First-principles data

* amorphous SiO2 between TiN(001) electrodes with 1.7 more O per nm², Si atom (bonded to 4 O at 1.61 to 1.65 Å; 3.6 Å into the amorphous SiO2 from the electrode's outer plane) in a stack: LAK ΔSCF on r2SCAN geometries (remark: atoms' shifts narrowly missed their lab check; one small model of the interface; the oxide's binding energies are probably too high) Si 2p binding energy relative to the Fermi level, calibrated to one measured line 103.44 eV
* Al(CH3CH(CH2)CH3)2(CH2CHCH2) adsorbed on Al/Ni-terminated NiAl(110): rev-vdW-DF2 (remark: some starts fell apart, so it may be short-lived) ZPE change on adsorption -0.02 eV, net adsorbate charge (Bader partitioning of the electron density) -0.01 e, work-function difference between the surface with and without the adsorbate, one adsorbate per 1.64 nm² -0.44 eV, wavenumber of the stiffest harmonic adsorbate mode 3094 cm-1
* Cl⁺ fragment ion production via e⁻ + MoFCl2 → MoFCl + Cl⁺ + 2e⁻ in the gas phase: r2SCAN-D4//ωB97X-D3(BJ) (remark: not checked against measurements) minimum energy thermochemically required for the reaction at 0 K 17.16 eV
* Ge(110)-H surface, reaction SiCl2(g) + H* → SiHCl2* (insertion in a surface bond) at a surface Ge atom, 1.36 nm² cell: r2SCAN+rVV10 (remark: not checked against measurements) reactant adsorption energy (negative if bound) -0.64 eV, product energy referenced to the separated reactants -2.10 eV
* alpha-quartz SiO2 in P3_221, Al-F pair (Al_Si–F_i), charge +1, spin 1/2, about C1 symmetry, nucleus: Al with 4 O at 1.66 to 1.86 Å, part of the defect, 1.74 Å from the atom with the most spin: r2SCAN on HSE06 geometries (remark: a lower, rearranged state exists; HSE06, which gave the structure, may spread the hole too far; the isotropic part lacks core polarization) isotropic component of the aluminum-27 hyperfine interaction -28.3 MHz, ²⁷Al anisotropic hyperfine constant b (A∥ = a + 2b) 0.62 MHz
* bare Co(0001), reaction [C2H5O]* + HfCl4 → Cl* + [C2H5O]HfCl3 at a full inhibitor layer of ethanol (bound by EtOH → C2H5O* + ½ H2; 5.4 per nm²), less one molecule per cell,, 1.47 nm² cell, gas at 10 Pa: transition-state theory on r2SCAN+rVV10 (remark: not checked against measurements; from a constrained structure, not a true saddle; the reference layer relaxed to a lower form; the top may be a constrained point on the way into the layer; with estimated vibrations) Arrhenius activation energy for reaction from the adsorbed state (250 °C) 0.34 eV, base-10 logarithm of the Arrhenius A factor for reaction from the adsorbed precursor state in s⁻¹ at 250 °C 13.6, log10 of the rate constant from the adsorbed state in s⁻¹ at 250 °C 10.4, decadic logarithm of the reaction probability per incident molecule at 250 °C -3.7
* Si(110) surface with each topmost Si atom capped by one hydrogen atom, reaction Si-H* + SnCl4 → Si-SnCl3* + HCl, 1.25 nm² cell, gas at 10 Pa: transition-state theory on optB88-vdW//r2SCAN+rVV10 (remark: r2SCAN+rVV10 missed its lab check on sticking probabilities; with estimated vibrations) log10 of the rate constant from the adsorbed state in s⁻¹ at 250 °C -4.4
* Si–Cl bond cleavage in SiCl(OH)2-Cl by HF2⁻ in aqueous solution, 3 further explicit waters, etchant at 1 mol/L, associative path: B3LYP-D4/C-PCM (remark: this method missed its lab check) Gibbs free energy increase at 25 °C between the two points that define the ωB97M-V barrier 40.5 kJ mol⁻¹